Computed values

Q: What does rev-vdW-DF2 give for the Al(CH3)3I + TiI3 → Al(CH3)2I + Ti(CH3)I3 reaction with all species adsorbed on Al-terminated Al3Ti(110) (remark: this method missed its lab check; only an estimate, as no saddle converged)?
A: The activation barrier from the separately adsorbed reactants is 0.49 eV.